{"compound": "Cd₂HgS₂Se", "space_group": "No. 156", "method": "PBEsol", "enthalpy of formation [eV atom⁻¹]": -0.5}
{"compound": "NaCl-type HgS", "method": "vdW-DF-cx", "enthalpy of formation [eV atom⁻¹]": -0.4, "experiment": "HgS (cinnabar (red), P3121): formation enthalpy -13.9 kcal/mol"}
{"compound": "Co3Fe3Cu2", "space_group": "Cmmm", "method": "PET-OMat-S (machine-learned potential)", "enthalpy of formation [eV atom⁻¹]": 0.1}
{"compound": "AlRu₄Nb₃", "space_group": "No. 166", "method": "HSE06", "enthalpy of formation [eV atom⁻¹]": -0.6}
{"compound": "ScY₂LaP₄", "space_group": "No. 74", "method": "PET-OMAD-S (machine-learned potential)", "enthalpy of formation [eV atom⁻¹]": -1.5}
{"compound": "ordered Cs₁.₅Rb₀.₅Se", "space_group": "No. 72", "method": "r2SCAN", "enthalpy of formation [eV atom⁻¹]": -1.3}
{"compound": "Ni7Pd2", "space_group": "P-31m", "method": "PET-OMat-S (machine-learned potential)", "enthalpy of formation [eV atom⁻¹]": 0.0}
{"compound": "BiSn₄Ca₂Sb₃", "space_group": "No. 6", "method": "PBEsol", "enthalpy of formation [eV atom⁻¹]": -0.4}
{"compound": "Ta₂PdO₆", "space_group": "No. 65", "method": "LAK", "remark": "doubtful: it includes the strain energy of another functional's geometry", "enthalpy of formation [eV atom⁻¹]": -2.5}
{"compound": "RuCo2Ni2Si10", "space_group": "R3m", "method": "r²SCAN+rVV10", "remark": "doubtful: it includes the strain energy of another functional's geometry", "enthalpy of formation [eV atom⁻¹]": -0.4}
{"compound": "SnPdCuAg", "space_group": "No. 47", "method": "HSE06", "remark": "doubtful: it includes the strain energy of another functional's geometry", "enthalpy of formation [eV atom⁻¹]": -0.2}
{"compound": "CuY₄O₇", "space_group": "No. 12", "method": "LDA", "remark": "doubtful: it includes the strain energy of another functional's geometry", "enthalpy of formation [eV atom⁻¹]": -3.4}
{"compound": "ordered Ta₀.₂₅Nb₁.₇₅N", "space_group": "No. 156", "method": "rev-vdW-DF2", "remark": "doubtful: it includes the strain energy of another functional's geometry", "enthalpy of formation [eV atom⁻¹]": -1.0}
{"compound": "Zn₅HgS₅Se", "space_group": "No. 156", "method": "HSE06", "enthalpy of formation [eV atom⁻¹]": -0.8}
{"compound": "Hf2NbCo9", "space_group": "R-3m", "method": "PET-OMat-S (machine-learned potential)", "enthalpy of formation [eV atom⁻¹]": -0.2}
{"compound": "CsHS", "space_group": "P21/m", "method": "vdW-DF2", "enthalpy of formation [eV atom⁻¹]": -0.9, "experiment": "CsHS (Pm-3m): formation enthalpy -263 kJ/mol (298 K)"}